InB5N3As3 (space group Cm)
functional: PET-OMAD-S (machine-learned potential)
V/N: 12.1 Å^3/atom